First-principles data

Within HSE06+D3, ZnMg2Cs3Sb3 (space group Pmmn) is found to have a formation energy from the elements of -0.6 eV atom⁻¹.